Computed values

Calculations on a surface N atom (bonded to 2 Si, and to Ta of the adsorbate; level with the adsorbate-free surface's top heavy atom) beside intact adsorbed Ta(NMe2)5 on clean β-Si$_{3}$N$_{4}$(0001) slab (coverage = 0.67/nm2) with r2SCAN+rVV10 (remark: the surface is metastable, as it has a lower form; at best metastable, as a reacted form is lower) yield a shortest bond length N-Si of 1.73 Å, a longest bond length N-Si of 1.81 Å and a bond length N-Ta (to the adsorbate) of 2.19 Å.